According to r2SCAN+rVV10, O/Al(111) with 29.0 O atoms nm⁻² adsorbed on the originally clean surface (in-plane supercell area: 0.83 nm2) (remark: a rebuilt layer, which a real surface needn't reach; from a provisional projection) has a mean ICOHP of the intact Al–Al back bonds before modification, for surface Al bonded to 1 O of the added atoms of -1.90 eV and an average back-bond ICOHP to Al after surface modification (unbroken bonds, surface Al with 1 added O) of -2.09 eV.